DFT results

Formula	System	Theory	Remark	Result
amorphous In-Ga-Zn oxide (In:Ga:Zn = 5:1:6)	Zn atom (bonded to 5 O at 1.94 to 2.35 Å), defect-free, quenched sample 1	HSE06 on r2SCAN geometries	such values missed their lab check; a learned potential made the glass	⁶⁷Zn quadrupole coupling constant (C_Q) -26.1 MHz
the gas-phase reaction Al(acac)I2 → Al(CH3)I2 + CH3C(O)CHCO	acac: acetylacetonate	ωB97M-V//PBE0-D3(BJ)	this method missed its lab check on main-group barriers; the saddle lies below the separated products; a bond opens before this saddle, over an unknown barrier	ΔH‡(298 K), single step 284.6 kJ/mol
CuCl2(001)	reaction CuI2* → Cu vacancy + CuI2(g) at a top Cu atom (originally bonded to 4 Cl), 1.67 nm² cell	RPBE//r2SCAN+rVV10	not checked against measurements; a lower magnetic state may exist; its electronic state is in doubt	energy cost of releasing the etch product from the surface into the gas phase 1.52 eV
amorphous Al2O3 film between (110)-oriented molybdenum electrodes	model's only Mo atom bonded to nine Mo and two O in the electrode in a stack	PBEsol on r2SCAN geometries	atoms' shifts narrowly missed their lab check; one small model of the interface; the stack has a lower, rebuilt form	Mo 3d XPS chemical shift in the initial-state picture, measured from the mean line position inside the electrode 0.17 eV
isolated Ru adatom on Co(0001)	-	RPBE	-	d(ad–Co), shortest, most stable site 2.36 Å; had at the global-minimum site (zero at the clean surface's outermost atom) 1.84 Å; Bader charge q in the most favorable site -0.11 e; size of the adatom's Hirshfeld spin moment at its lowest-energy binding site 2.07 Bohr magnetons; hcp versus fcc hollow energy difference, hcp minus fcc -0.073 eV
the reaction CH3C(O)NC* → CH3CO* + CN* on Cu(111)	-	harmonic transition-state theory on rev-vdW-DF2	this method missed its lab check on barriers	log₁₀ of the forward rate constant kf (s⁻¹) at 200 °C 0.6; log₁₀ of the forward rate constant kf (s⁻¹) at 300 °C 2.7; log₁₀ of the forward rate constant kf (s⁻¹) at 400 °C 4.2; log10 kb (s⁻¹ per site, unit coverages) at 300 °C 4.9
zincblende indium(III) phosphide	aluminum in an interstitial position	HSE	a lower state may be missing; this method missed its lab check	max. stable charge state q 3 e; lowest stable defect charge state 0.00 e
gas-phase ion-pair formation e⁻ + BH(NEtMe) → B(NEtMe)⁺ + H⁻ + e⁻	-	PBE0-D3(BJ)//ωB97X-D3(BJ)	not checked against measurements	thermochemical threshold at 0 K 10.27 eV
one Hf atom filling a single Sc vacancy 0.2 Å beneath the Al/Sc-terminated (111) facet of Al3Sc	-	rev-vdW-DF2	this method missed its lab check on pure metals	ΔE_sub (Hf from Hf(s), Sc to Sc(s)) 0.16 eV; ΔE_seg (this site minus the equivalent site at 4.9 Å depth) -0.03 eV
otherwise clean Si(001)-(2×1) with one subsurface C atom directly below the reaction site	reaction PH2* → PH* + H* (decomposition of an adsorbed fragment; the group's H moves to a surface Si atom that is three or more bonds from its site, and its P atom bonds to a surface Si atom that is two bonds from its site) at the two atoms of one dimer (Si-PH2 and Si-H), 2.36 nm² surface cell	RPBE//r2SCAN+rVV10	r2SCAN+rVV10 missed its lab check on barriers	activation barrier from an intermediate 0.77 eV; ΔE‡_rev 1.96 eV
the first transition state in the aqueous cleavage of the Si-N bond of Si(SiH3)2(NH2)-NHSiH3 (a cluster model of silicon-rich nitride) by acid hydrolysis with H3O⁺	3 further explicit waters, etchant at 1 mol/L, associative path; at this point: Si-O forms and H transfer	ωB97M-V/SMD//B3LYP-D4	-	Wiberg bond index of the Si–N bond to the leaving group 0.80; net atomic charge of the silicon centre from intrinsic atomic orbitals 0.93 e; net atomic charge of the leaving N from IAO population analysis -1.16 e; bond order (Wiberg) of the nascent Si–O bond 0.43
gas-phase dissociative electron attachment e⁻ + SiF3(NEt2) → SiF2(NEt2) + F⁻	-	ωB97M-V//ωB97X-D3(BJ)	not checked against measurements	thermochemical threshold at 0 K 3.68 eV
the gas-phase reaction Rh(C2H4)2(acac) → Rh(C2H4)2 + acac	acac: acetylacetonate	a collision-limit estimate on ωB97M-V//PBE0-D3(BJ) with Lindemann falloff	not checked against measurements; unsure, as CCSD(T) disagrees	common logarithm of an upper bound to k in s⁻¹ at 300 °C, N2 bath gas at 100 Pa -10.5
(101) face of alpha-cristobalite (SiO2) bearing 4.9 silicon-bonded CH3 groups per square nanometer	N atom (in C2H6N; bonded to 2 C, and to Si of the surface) of reacted Sn(NMe2)4 (split into C7H21N3Sn (with CH3 from the slab, with no bond to the surface) and C2H6N (on Si)), adsorbed at an areal density of 0.61/nm²	HSE06 ΔSCF on r2SCAN+rVV10 geometries	not checked against measurements; other products may be lower	N 1s binding energy shift with respect to N bound to 2 C and one Sn in gas-phase TDMASn -0.29 eV
amorphous phase of InGaZnO4 (270 K/ps quench)	Zn atom (bonded to 4 O at 1.91 to 2.03 Å), undefected host, quenched structure no. 2	LAK on r2SCAN geometries	such values missed their lab check; a learned potential made the glass	⁶⁷Zn quadrupole coupling constant (C_Q) 16.7 MHz
bare HfO2(001) (monoclinic, rearranged, 11.4 HCl adsorbed per nm²)	1.05 nm² surface cell	r2SCAN+rVV10	a rebuilt layer, which a real surface needn't reach	mean net atomic charge (Bader) before modification, surface O that gains 1 added H neighbours -1.31 e; mean net atomic charge (Bader) after modification, surface O with 1 added H neighbors -1.31 e; mean O–Hf back-bond length before modification, for back bonds that stay intact, surface O bonded to 1 of the added H 2.055 Å; mean O–Hf back-bond length after modification, intact back bonds of surface O bonded to 1 added H 2.135 Å